Computed values

crystal	symmetry	system	method	remark	result
clean W(110) surface	-	bis(cyclopentadienyl)dihydridomolybdenum adsorbed on a full inhibitor layer of acetylacetone (enol) (bound by Hacac → C5H7O2* + ½ H2; 2.7 per nm²), 1.48 nm² cell	optB88-vdW//r2SCAN+rVV10	not checked against measurements	non-dissociative adsorption energy (negative if bound) -0.68 eV
non-crystalline In–Ga–Zn oxide with [In]:[Ga]:[Zn] = 1:1:4	-	O atom (bonded to 2 In, 1 Ga and 1 Zn at 1.92 to 2.29 Å), defect-free, quenched sample 3	r²SCAN	such values missed their lab check; a learned potential made the glass	¹⁷O quadrupolar coupling constant C_Q -2.29 MHz; EFG asymmetry parameter η 0.71
gas-phase reaction MoCpEt(CO)3 + NH3 → MoCp(NH2)(CO)3 + C2H6	-	-	PBE0-D3(BJ)	not checked against measurements; the barrier from the reactants' complex may be much higher	one-step enthalpic barrier at 298 K, measured from the isolated reactants 218.0 kJ/mol; entropic term ΔS‡ of the one-step barrier at 298 K and 1 bar, measured from separated reactants -134 J/(mol K)
monoclinic hafnium oxide	P21/c	Co_Hf defect, in its lowest form at each charge	HSE	the supercell may bias an open shell's anisotropy; not checked against measurements	E_f(strained) − E_f(unstrained) for q = -1 at EF = E_VBM, hydrostatic ΔV/V0 = -1.5% -33 meV; E_f(strained) − E_f(unstrained) for q = -1 at EF = E_VBM, hydrostatic ΔV/V0 = +1.5% 46 meV; formation energy at -2% (001) biaxial strain relative to the unstrained crystal, charge state -1, Fermi level at the valence band maximum -131 meV; formation energy at +2% (001) biaxial strain relative to the unstrained crystal, charge state -1, Fermi level at the valence band maximum 90 meV; ΔE^f (q = -1, EF = Ev, σ ∥ [100], ε = -1%) 12 meV; ΔE^f (q = -1, EF = Ev, σ ∥ [100], ε = +1%) -10 meV
amorphous phosphosilicate with a 1:8 phosphorus-to-silicon atom ratio (represented by Si32P4O74)	-	reaction Si-O + HCl → Si-Cl + H-O of one molecule with one Si-O bond, mean over 3 typical bonds	PBE0-D3(BJ) on r2SCAN+rVV10 geometries	the same calculation in r2SCAN+rVV10 missed its lab check on reaction energies; the glass is a bond-switching model	ΔrE relative to the infinitely separated molecule and glass, negative if exoergic 0.72 eV
hydrogenated amorphous carbon (a-C:H) with 36% H (modelled as C96H54)	-	reaction C=C + H2O → C(OH)-CH of one molecule with one C=C bond, at one 1.33 Å bond picked as typical, with the attacked C bonded to 3 C, and the double bond's other C to 3 C at angles of 108° and 125° to the bond	r2SCAN+rVV10	this method missed its lab check on reaction energies; the glass is a bond-switching model	ΔrE relative to the infinitely separated molecule and glass, negative if exoergic 0.53 eV
gas-phase DEA reaction ScCl2(SH) + e⁻ → ScCl(SH) + Cl⁻	-	-	ωB97M-V//ωB97X-D3(BJ)	not checked against measurements	0 K thermochemical threshold energy 1.53 eV
metal-insulator-metal stack (amorphous Al2O3, W(110) electrodes, O excess of 6.2 atoms/nm²)	-	W atom (bonded to 2 O at 2.25 to 2.33 Å and 6 W at 2.59 to 3.26 Å; in the electrode's outer plane) in a stack	r²SCAN	one small model of the interface; the stack has a lower, rebuilt form	Bader partial charge q of tungsten (ground state) 0.31 e
gas-phase reaction Si(CH3)3(N(C(CH3)(NCH(CH3)2))(CH(CH3)2)) → Si(CH3)3(N(C(CH3)(NH))(CH(CH3)2)) + CH3CHCH2	-	-	ωB97M-V//PBE0-D3(BJ)	not checked against measurements; a species has a lower, rearranged form	reaction enthalpy ΔrH at T = 298 K 74.0 kJ/mol
clean GaAs (110)	-	reaction Zn(CH3)2(g) → ZnCH3* + CH3* (dissociative adsorption; ZnCH3 goes to the As atom and CH3 to the Ga atom) at two bonded surface atoms (bare Ga and bare As), 1.35 nm² cell	HSE06-D3(BJ)//r2SCAN+rVV10	not checked against measurements	adsorption energy prior to reaction, negative for binding -0.66 eV; overall reaction energy, from the separated reactants to the product -1.57 eV
SiClCH3 adsorbed on the Co (0001) facet	-	-	rev-vdW-DF2	-	adsorbate net charge from Bader charge analysis 0.14 e; ΔΦ (after minus before adsorption) at one adsorbate per 0.85 nm² -0.45 eV; maximum harmonic vibrational wavenumber of the adsorbate 3028 cm-1
one Ag atom on free-standing monolayer 1H-MoS2 with a vacancy of one Mo and three of its S neighbours (cut from the upper face)	-	-	r2SCAN+rVV10	not checked against measurements; leaving the opening costs more	through-sheet diffusion barrier from above, starting at the landing site 0.36 eV; through-sheet diffusion barrier from below, starting at the landing site 0.32 eV
Pt	Fm-3m	Pb on Pt's site at the intrinsic stacking fault on (111)	PBEsol on r2SCAN geometries	not checked against measurements	segregation energy at the site closest to the fault plane (negative = bound) -0.249 eV
amorphous fluorinated silicon oxide (SiOF) with 7 at.% fluorine (simulation cell Si36F8O68)	-	one H2O molecule, at one cell's bottleneck, in a ring of 8 Si and 8 O atoms, centred 1.72 Å from the nearest atom of the undisturbed glass, closest contact H to F 1.91 Å, at the transition state	r2SCAN+rVV10	the glass is a bond-switching model	q_Bader(molecule) 0.00 e; maximum bond length in the molecule 0.967 Å; max. atomic displ. (host atoms) 1.15 Å; distortion energy of the glass matrix 0.50 eV
ZnInGaO4 (indium gallium zinc oxide)	R3m	Hf_In defect, ordered model, charge +1, no free-carrier scattering, 1e20 defects/cm³, averaged over directions	r2SCAN + T-matrix and Boltzmann transport	this method missed its lab check on dopants that give free carriers; the defect's scattering is probably a little low; the real, disordered material conducts heat much less well	lattice thermal conductivity at 300 K with a boundary scattering length of 20 nm 5.34 W m⁻¹ K⁻¹; lattice thermal conductivity at 300 K with a boundary scattering length of 100 nm 9.32 W m⁻¹ K⁻¹; lattice thermal conductivity at 300 K with a boundary scattering length of 1000 nm 15.4 W m⁻¹ K⁻¹
gas-phase addition reaction of MoOF4 with H2 giving MoH(OH)F4	-	-	PBE0-D3(BJ)//ωB97X-D3(BJ)	not checked against measurements	H(TS) − H(separated reactants) at 298 K on the singlet (S = 0) surface 213.6 kJ/mol